r2SCAN with HSE06 band edges predicts that As_Sc in cubic scandia [Ia-3] (8a site, 6-fold coordinated by O, average neighbour distance 2.12 Å, with elemental reservoirs) (remark: not checked against measurements) has a formation energy with Fermi level in mid gap of 7.74 eV and a most stable charge with Fermi level in mid gap of 2 e.

PBE0-D3(BJ) predicts that the gas-phase reaction Sb(SiMe3)3 + H2O → Sb(SiMe3)2(OH) + SiHMe3 (remark: not checked against measurements) has a reaction enthalpy at 298 K of 73.8 kJ/mol and a reaction entropy at 298 K and 1 bar of 49 J/(mol K).

r2SCAN+rVV10 gives an isolated slab with 8 metal-atom layers built from bulk ferroelectric Pca21 Hf0.5Zr0.5O2 in the (011) orientation (polarization along c, Hf and Zr on alternating planes, (1×2) surface cell of 75 Å² with 3 extra F⁻ on the positive side and 3 F on O sites on the negative side) (remark: not checked against measurements) a polar displacement in the film's middle as a share of the bulk's (along the bulk's direction) of 151 %, a polar displacement of the cations relative to the anions in the film's middle (in-plane magnitude) of 0.306 Å and a polar displacement of the cations relative to the anions in the film's middle (toward the positive face) of 0.312 Å.

optB88-vdW//rev-vdW-DF2 predicts that the bond scission of adsorbed CH2CCHCCH that gives CH2CCH* and CHC* on the Al-terminated (100) surface of RuAl (remark: not checked against measurements) has a reaction energy (each species adsorbed separately) of 0.42 eV.